First-principles data

formula & symmetry & case & functional & remark & result \\
\hline
an isolated pair of neutral S and Tc atoms & - & lowest electronic state found & scalar-relativistic r2SCAN & - & E(next) − E(lowest) for the electron configurations found at R = 0.6 Å 0.53 eV; E(next) − E(lowest) for the electron configurations found at R = 0.7 Å 0.03 eV; E(next) − E(lowest) for the electron configurations found at R = 0.8 Å 0.89 eV; E(next) − E(lowest) for the electron configurations found at R = 0.9 Å 0.21 eV; E(next) − E(lowest) for the electron configurations found at R = 1.1 Å 0.17 eV; E(next) − E(lowest) for the electron configurations found at R = 1.2 Å 0.51 eV \\
polar orthorhombic (Pca21) HfO2 with Ca on 6.25% of the cation sites and compensating vacancies on 3.12% of the O sites & - & (111) film at +2% biaxial strain, one quasi-random Hf30Ca2O62 cell, single domain, axis 1 the long one and 3 along the polarization as counted from fluorite & LDA & not checked against measurements & piezoelectric stress constant e33 -0.88 C m⁻²; piezoelectric stress constant e31 -0.72 C m⁻²; piezoelectric stress constant e32 -1.42 C m⁻²; piezoelectric stress constant e15 0.10 C m⁻²; piezoelectric stress constant e24 0.90 C m⁻² \\
one Ti atom on free-standing monolayer graphene with three missing atoms forming a trivacancy & - & adsorbed state, relaxed & r2SCAN+rVV10 & - & QTAIM charge of Ti 1.79 e; Hirshfeld-partitioned spin magnetization on Ti 0.00 μB; net magnetic moment (spin) 0 μB; shortest Ti–C distance d_min 1.99 Å \\
cyclo-[C(CH2CH3)(Si)CHCHCHCH] on Si-terminated CoSi2(111) & - & - & optB88-vdW//rev-vdW-DF2 & the same calculation in rev-vdW-DF2 missed its lab check & E_f [CH4(g)/SiH4(g)/H2(g) reference] 6.15 eV \\
CuAl2 & I4/mcm & zinc substituting for copper & LAK + defect scattering theory & not checked against measurements & average residual resistivity per at.% over crystal directions, dilute limit 0.348 μΩ cm per at.% \\
Mo & Im-3m & interstitial S, most stable site, S next to 6 Mo, S taken from S2 gas & r2SCAN+rVV10 on rescaled r2SCAN geometries & not checked against measurements & solution energy without ZPE correction 3.25 eV; dissolution energy with r2SCAN zero-point correction 3.31 eV \\
the gas-phase reaction Al(acac)3 + NH3 → Al(NH2)(acac)2 + Hacac & - & acac: acetylacetonato & transition-state theory on r2SCAN-D4//ωB97M-V & not checked against measurements; the saddle lies below the separated products; the barrier from the reactants' complex may be much higher & log10 k_eff (s⁻¹) per molecule at 100 Pa co-reactant pressure and 200 °C -12.1; log10 k_eff (s⁻¹) per molecule at 100 Pa co-reactant pressure and 300 °C -9.5; log10 k_eff (s⁻¹) per molecule at 100 Pa co-reactant pressure and 400 °C -7.7 \\
third transition state in the aqueous cleavage of the W-O bond of WO2(OH)-OWO2OH (a cluster model of WO3) by HF2⁻ with NH4⁺ & - & 3 further explicit waters, etchant at 1 mol/L, its parts already together, a path on which the metal first binds the new group; at this point: W-O breaks & ωB97M-V/SMD//B3LYP-D4 & - & intrinsic atomic orbital (IAO) charge on the W center 2.19 e; q_IAO(leaving O) -0.82 e \\
Rh & Fm-3m & Pb substituting for Rh at the unstable stacking fault for 1/6[11-2] slip on (111) & r²SCAN & not checked against measurements & segregation energy at the site closest to the fault plane (negative = bound) -0.250 eV; change in fault energy per 1% of sites, estimated for a dilute random solid solution -13.6 mJ/m² \\
ZnInGaO4 & R3m & P on O's site, ordered model, (3 Ga + 1 Zn)-coordinated O site, charge -1 & HSE06 & its small supercell probably lowers the symmetry & nearest-neighbor P–Ga distance (3 Ga atoms) 2.18 Å; P–Ga bond-stretching force constant (3 nearest Ga neighbours) 13.7 eV/Å²; nearest-neighbor P–In distance 2.47 Å; spring constant for stretching between phosphorus and the closest indium atom 8.1 eV/Å²; nearest-neighbor P–Zn distance 2.93 Å; spring constant for stretching between phosphorus and the closest zinc atom -0.2 eV/Å² \\
zinc-blende AlP & F-43m & O on P's site, charge -1, O relaxed off the site, no free-carrier scattering, 1e20 defects/cm³, 300 K, relaxation-time approximation & r2SCAN + T-matrix and Boltzmann transport & this method missed its lab check on dopants that give free carriers; the defect's scattering is probably a little low & frequency up to which the spectral thermal conductivity integrates to 50% of κ_lat 2.2 THz; mean free path below which phonons carry 50% of the heat 330 nm \\
hydroxylated m-ZrO2(-111) surface (4.5 bridging OH/nm²) & - & reaction Ru(dmbd)(CO)3 → RuC9H10O3* (in which its C bonds to the surface's O; Ru(dmbd)(CO)3 = tricarbonyl(2,3-dimethylbutadiene)ruthenium), in-plane cell area 1.33 nm² & rev-vdW-DF2//r2SCAN+rVV10 & not checked against measurements & ΔE_r for forming the adsorbed products from the non-interacting reactants, with the surface annealed -0.44 eV \\
Ru(0001), with a full layer of H in fcc hollows & - & C atom (in C2H5O; bonded to 3 H and C) of reacted MeCHO (turned into C2H5O (with H from the slab, on Ru)), coverage 0.99 per nm² & r2SCAN ΔSCF on r2SCAN+rVV10 geometries & not checked against measurements; other products may be lower; the hole is probably overscreened in this small cell & core-level C 1s binding-energy shift (relative to C bonded to 3 H and C in gaseous MeCHO, after adding the adsorbate-free surface's work function) -1.60 eV; final-state (screening) part of the C 1s shift (relative to C bonded to 3 H and C in gaseous MeCHO, after adding the adsorbate-free surface's work function) -1.91 eV \\
β-Si3N4(0001) with 6.0 NH2 and 6.0 NH per nm² & - & reaction N-H* + SiH(NMe2)3 → N-SiH(NMe2)2* + HNMe2 (first ligand exchange), 1.50 nm² cell & rev-vdW-DF2//r2SCAN+rVV10 & not checked against measurements & ΔE_ads before reaction (negative if bound) -0.54 eV; energy of the separated products relative to the separated reactants -0.40 eV; energy of the adsorbed products relative to the separated reactants, before desorption -0.74 eV; product desorption energy 0.34 eV \\
reaction tmm* → CH2C(CH)CH2* + H* on Ru/Si-terminated CsCl-type RuSi(110) & - & tmm: trimethylenemethane & optB88-vdW//rev-vdW-DF2 & the same calculation in rev-vdW-DF2 missed its lab check & E_a from the adsorbed reactant 1.22 eV \\
gaseous GeMeF2 & - & name: difluoro(methyl)germanium & ωB97X-D3(BJ) & - & zero point energy (ZPE) 1.104 eV; minimum harmonic frequency ω_min 46 cm⁻¹; largest harmonic wavenumber 3198 cm⁻¹ \\